Calculations on Bi_Y in YAl₃N₄ (space group Cm) (alloy with ordered site occupancies) with r²SCAN yield a minimum Bi–N interatomic distance in charge state +2 of 2.06 Å, a displacement of Bi from the lattice site in charge state +2 of 0.04 Å, a minimum Bi–N interatomic distance in charge state +1 of 2.13 Å, a displacement of Bi from the lattice site in charge state +1 of 0.06 Å, a minimum Bi–N interatomic distance in charge state 0 of 2.19 Å and a displacement of Bi from the lattice site in charge state 0 of 0.08 Å.